Simulation summary

Task: estimate the LAK on r²SCAN geometries result for a Zn atom (bonded to 5 O; 3.94 Å from the defect) at an O vacancy holding one H (charge +1; as H on metal; the missing O was bonded to 1 In, 2 Ga and 1 Zn; nearest metals Ga at 2.0 Å, Zn at 2.1 Å, In at 2.3 Å, Ga at 2.4 Å and Ga at 3.4 Å) in amorphous phase of In-Ga-Zn-O with 2:3:1 cation stoichiometry (remark: such values missed their lab check; a learned potential made the glass; includes a lasting rearrangement of the glass).
Answer: ⁶⁷Zn C_Q 20.7 MHz

Q: What does HSE06 on r²SCAN geometries give for a Zn atom (bonded to 3 O and 1 H; to 4 O without the defect; 1.73 Å from the defect) at an O vacancy holding one H (charge +1; as H on metal; the missing O was bonded to 1 Ga and 3 Zn; nearest metals Zn at 1.9 Å, Zn at 1.9 Å, Ga at 2.4 Å, Zn at 3.0 Å and Ga at 3.4 Å) in amorphous phase of In-Ga-Zn-O with 1:3:2 cation stoichiometry (remark: such values missed their lab check; a learned potential made the glass)?
A: The ⁶⁷Zn C_Q is -12.3 MHz.

Q: What does HSE06 on r²SCAN geometries give for a Zn atom (bonded to 4 O; 3.89 Å from the defect) at an O vacancy (charge 0; the missing O was bonded to 2 Ga and 2 Zn; nearest metals Ga at 1.5 Å, Ga at 1.6 Å, Zn at 2.5 Å, Zn at 2.8 Å and Zn at 3.3 Å) in amorphous phase of In-Ga-Zn-O with 1:1:4 cation stoichiometry (remark: such values missed their lab check; a learned potential made the glass; includes a lasting rearrangement of the glass)?
A: The ⁶⁷Zn C_Q is -11.7 MHz.

Task: estimate the HSE06 on r²SCAN geometries result for a Zn atom (bonded to 5 O; to 4 O without the defect; 3.97 Å from the defect) at an O vacancy with one H 3.1 Å away (charge -1; as H on metal; the missing O was bonded to 1 In, 2 Ga and 1 Zn; the metals nearest to the vacant site are Zn at 1.6 Å, In at 2.0 Å, Ga at 2.3 Å, In at 3.2 Å and Ga at 3.4 Å) in amorphous InGaZnO4 of low density (5.24 g/cm³) (remark: such values missed their lab check; a learned potential made the glass; it may ionize in a larger cell; metals trap two of the electrons, and in HSE06 such forms are almost never as stable as charge +1).
Answer: ⁶⁷Zn C_Q 15.2 MHz

Task: estimate the LAK on r²SCAN geometries result for a Zn atom (bonded to 4 O; 3.94 Å from the defect) at interstitial H (charge +1; as a hydroxyl; nearest metals Zn at 2.4 Å, Zn at 2.4 Å, Zn at 2.6 Å, Ga at 2.8 Å and Zn at 2.8 Å) in amorphous In-Ga-Zn oxide (In:Ga:Zn = 1:3:6) (remark: such values missed their lab check; a learned potential made the glass; includes a lasting rearrangement of the glass).
Answer: ⁶⁷Zn C_Q -19.4 MHz

Task: estimate the r²SCAN result for a Zn atom (bonded to 4 O; 2.88 Å from the defect) at an O vacancy holding two H (charge +2; as one H on metal and a hydroxyl; the missing O was bonded to 1 In and 3 Zn; nearest metals Zn at 1.9 Å, Zn at 2.0 Å, In at 2.2 Å, Zn at 2.2 Å and Zn at 2.8 Å) in amorphous In-Zn-O with In:Zn = 1:2 (remark: such values missed their lab check; a learned potential made the glass).
Answer: ⁶⁷Zn C_Q 35.4 MHz and asymmetry parameter of the nuclear quadrupole interaction 0.05

Q: What does r²SCAN with semicore states give for a Zn atom (bonded to 4 O at 1.89 to 2.05 Å) (the higher in coupling of 2 such) in amorphous Ga-Zn-O with Ga:Zn = 1:1 (defect-free, quenched sample 3) (remark: such values missed their lab check; a learned potential made the glass; the sign means little, as η is near 1)?
A: The ⁶⁷Zn C_Q is -22.1 MHz.

Task: estimate the HSE06 on r²SCAN geometries result for a Zn atom (bonded to 4 O; 3.61 Å from the defect) at interstitial H (charge -1; as H on metal; nearest metals Ga at 1.6 Å, Zn at 1.7 Å, Zn at 2.8 Å, Ga at 3.1 Å and Zn at 3.4 Å) in amorphous Ga-Zn oxide (Ga:Zn = 1:2) (remark: such values missed their lab check; a learned potential made the glass; usually not the lowest form at this charge; includes a lasting rearrangement of the glass).
Answer: ⁶⁷Zn C_Q -12.9 MHz

Q: What does HSE06 on r²SCAN geometries give for a Zn atom (neighbours O at 1.87, 1.89 and 1.91 Å; nearest metal Ga at 2.91 Å; 3.47 Å from the defect) at an O vacancy (charge +2; the missing O was bonded to 3 Ga; nearest metals Ga at 1.9 Å, Ga at 1.9 Å, Ga at 2.1 Å, Ga at 3.2 Å and Zn at 3.5 Å) in amorphous Ga-Zn oxide (Ga:Zn = 2:1) (remark: such values missed their lab check; a learned potential made the glass; includes a lasting rearrangement of the glass)?
A: The ⁶⁷Zn C_Q is 53.9 MHz and the asymmetry parameter of the nuclear quadrupole interaction is 0.25.

Q: What does LAK on r²SCAN geometries give for a Zn atom (bonded to 4 O; 3.92 Å from the defect) at an O vacancy holding one H (charge -1; as H on metal; the missing O was bonded to 4 In; nearest metals In at 1.7 Å, In at 2.4 Å, In at 2.4 Å, In at 2.8 Å and Zn at 3.4 Å) in amorphous In-Zn-O with In:Zn = 5:1 (remark: such values missed their lab check; a learned potential made the glass; metals trap two of the electrons, and in HSE06 such forms are almost never as stable as charge +1)?
A: The ⁶⁷Zn C_Q is -21.7 MHz.

Q: What does LAK on r²SCAN geometries give for a Zn atom (bonded to 4 O; 2.95 Å from the defect) at an O vacancy with one H 3.2 Å away (charge -1; as H on metal; the missing O was bonded to 2 In, 1 Ga and 1 Zn; the metals nearest to the vacant site are Ga at 1.5 Å, In at 1.9 Å, In at 2.1 Å, Ga at 3.7 Å and In at 3.8 Å) in amorphous phase of In-Ga-Zn-O with 4:1:1 cation stoichiometry (remark: such values missed their lab check; a learned potential made the glass; it may ionize in a larger cell; metals trap two of the electrons, and in HSE06 such forms are almost never as stable as charge +1; includes a lasting rearrangement of the glass; the sign means little, as η is near 1)?
A: The ⁶⁷Zn C_Q is -17.6 MHz.

Task: estimate the LAK on r²SCAN geometries result for a Zn atom (bonded to 4 O at 1.92 to 2.11 Å) in amorphous phase of In-Ga-Zn-O with 5:1:6 cation stoichiometry (defect-free, quenched sample 5) (remark: such values missed their lab check; a learned potential made the glass).
Answer: ⁶⁷Zn C_Q 31.2 MHz

Task: estimate the r²SCAN with semicore states result for a Zn atom (bonded to 5 O at 2.04 to 2.18 Å) in amorphous In-Zn oxide (In:Zn = 1:1) (defect-free, quenched sample 5) (remark: such values missed their lab check; a learned potential made the glass).
Answer: ⁶⁷Zn C_Q -11.1 MHz

Q: What does HSE06 on r²SCAN geometries give for a Zn atom (bonded to 4 O; 3.58 Å from the defect) at an O vacancy holding one H (charge +1; as H on metal; the missing O was bonded to 1 In and 2 Zn; nearest metals Zn at 1.9 Å, In at 1.9 Å, Zn at 2.4 Å, In at 3.4 Å and In at 3.5 Å) in amorphous In-Zn oxide (In:Zn = 2:1) (remark: such values missed their lab check; a learned potential made the glass)?
A: The ⁶⁷Zn C_Q is -16.1 MHz.

Q: What does r²SCAN give for a Zn atom (bonded to 4 O; 2.88 Å from the defect) at an O vacancy (charge 0; the missing O was bonded to 2 In and 2 Ga; nearest metals In at 1.9 Å, Ga at 2.1 Å, Ga at 2.2 Å, In at 2.4 Å and Zn at 2.9 Å) in amorphous phase of In-Ga-Zn-O with 2:1:2 cation stoichiometry (remark: such values missed their lab check; a learned potential made the glass; it may ionize in a larger cell)?
A: The ⁶⁷Zn C_Q is 29.2 MHz and the asymmetry parameter of the nuclear quadrupole interaction is 0.54.

Q: What does LAK on r²SCAN geometries give for a Zn atom (bonded to 4 O; 3.87 Å from the defect) at an O vacancy (charge +2; the missing O was bonded to 1 In and 3 Zn; nearest metals Zn at 2.2 Å, In at 2.3 Å, Zn at 2.3 Å, Zn at 2.5 Å and Zn at 3.3 Å) in amorphous In-Zn-O with In:Zn = 1:5 (remark: such values missed their lab check; a learned potential made the glass)?
A: The ⁶⁷Zn C_Q is 24.4 MHz.

Task: estimate the r²SCAN result for a Zn atom (bonded to 4 O; 2.67 Å from the defect) at interstitial H (charge -1; as H on metal; nearest metals Zn at 1.8 Å, Zn at 1.8 Å, Zn at 2.5 Å, Zn at 2.7 Å and In at 3.0 Å) in amorphous phase of In-Ga-Zn-O with 1:1:2 cation stoichiometry (remark: such values missed their lab check; a learned potential made the glass; usually not the lowest form at this charge).
Answer: ⁶⁷Zn C_Q -20.2 MHz and asymmetry parameter of the nuclear quadrupole interaction 0.47

Q: What does LAK on r²SCAN geometries give for a Zn atom (with a share of the trapped electrons; neighbours O at 2.01, 2.05 and 2.17 Å; nearest metal In at 2.77 Å; 4.71 Å from the defect) at interstitial H (charge -1; as a hydroxyl; nearest metals Zn at 2.2 Å, In at 2.4 Å, In at 2.6 Å, Zn at 2.7 Å and Zn at 2.8 Å) in amorphous phase of In-Ga-Zn-O with 2:1:3 cation stoichiometry (remark: such values missed their lab check; a learned potential made the glass; it may ionize in a larger cell; metals trap two of the electrons, and in HSE06 such forms are almost never as stable as charge +1)?
A: The ⁶⁷Zn C_Q is 12.7 MHz and the asymmetry parameter of the nuclear quadrupole interaction is 0.78.

Q: What does r²SCAN give for a Zn atom (bonded to 4 O; 3.71 Å from the defect) at an O vacancy holding one H (charge -1; as H on metal; the missing O was bonded to 3 Ga; nearest metals Ga at 1.9 Å, Ga at 2.0 Å, Ga at 2.5 Å, Ga at 2.9 Å and Zn at 3.0 Å) in amorphous Ga-Zn-O with Ga:Zn = 5:1 (remark: such values missed their lab check; a learned potential made the glass; metals trap two of the electrons; includes a lasting rearrangement of the glass)?
A: The ⁶⁷Zn C_Q is 27.3 MHz and the asymmetry parameter of the nuclear quadrupole interaction is 0.63.

Task: estimate the r²SCAN result for a Zn atom (bonded to 4 O; 3.77 Å from the defect) at an O vacancy (charge 0; the missing O was bonded to 1 In and 2 Ga; nearest metals Ga at 1.8 Å, In at 1.8 Å, Ga at 2.6 Å, Ga at 3.3 Å and Ga at 3.3 Å) in amorphous phase of In-Ga-Zn-O with 1:4:1 cation stoichiometry (remark: such values missed their lab check; a learned potential made the glass).
Answer: ⁶⁷Zn C_Q 26.1 MHz and asymmetry parameter of the nuclear quadrupole interaction 0.50

Task: estimate the LAK on r²SCAN geometries result for a Zn atom (bonded to 4 O at 1.96 to 2.16 Å) in amorphous phase of In-Ga-Zn-O with 3:1:1 cation stoichiometry (defect-free, quenched sample 7) (remark: such values missed their lab check; a learned potential made the glass).
Answer: ⁶⁷Zn C_Q 14.7 MHz

Task: estimate the LAK on r²SCAN geometries result for a Zn atom (neighbours O at 1.99, 2.03, 2.04 and 2.21 Å; H at 1.66 Å; nearest metal In at 2.99 Å; 1.66 Å from the defect) at an O vacancy holding one H (charge -1; as H on metal; the missing O was bonded to 3 In and 1 Zn; nearest metals In at 1.6 Å, In at 2.0 Å, Zn at 2.1 Å, In at 2.7 Å and In at 3.4 Å) in amorphous phase of In-Ga-Zn-O with 5:1:3 cation stoichiometry (remark: such values missed their lab check; a learned potential made the glass; it may ionize in a larger cell; metals trap two of the electrons, and in HSE06 such forms are almost never as stable as charge +1).
Answer: ⁶⁷Zn C_Q 13.2 MHz and asymmetry parameter of the nuclear quadrupole interaction 0.45

Task: estimate the LAK on r²SCAN geometries result for a Zn atom (bonded to 4 O at 2.01 to 2.06 Å) in amorphous In-Zn-O with In:Zn = 1:3 (defect-free, quenched sample 5) (remark: such values missed their lab check; a learned potential made the glass).
Answer: ⁶⁷Zn C_Q 17.6 MHz

Task: estimate the LAK on r²SCAN geometries result for a Zn atom (bonded to 4 O; 3.68 Å from the defect) at an O vacancy (charge 0; the missing O was bonded to 2 Ga and 1 Zn; nearest metals Zn at 1.6 Å, Ga at 1.7 Å, Ga at 2.3 Å, Ga at 2.8 Å and Zn at 3.7 Å) in amorphous phase of In-Ga-Zn-O with 1:2:1 cation stoichiometry (remark: such values missed their lab check; a learned potential made the glass).
Answer: ⁶⁷Zn C_Q -27.1 MHz

Q: What does r²SCAN give for a Zn atom (bonded to 4 O; 2.87 Å from the defect) at interstitial H (charge -1; as H on metal; nearest metals Zn at 1.6 Å, Zn at 1.6 Å, Zn at 2.8 Å, Zn at 2.9 Å and Zn at 3.2 Å) in amorphous Ga-Zn-O with Ga:Zn = 1:5 (remark: such values missed their lab check; a learned potential made the glass; usually not the lowest form at this charge; includes a lasting rearrangement of the glass)?
A: The ⁶⁷Zn C_Q is 15.4 MHz and the asymmetry parameter of the nuclear quadrupole interaction is 0.41.